Simulation summary

hexagonal MgMn<sub>6</sub>Sn<sub>5</sub>Ge (P6mm) was studied in PET-OMat-S (machine-learned potential), where its V/N equals 17 Å^3/atom. orthorhombic FeCoB (Ima2) was studied in PET-OMat-S (machine-learned potential), where its V/N equals 9 Å^3/atom.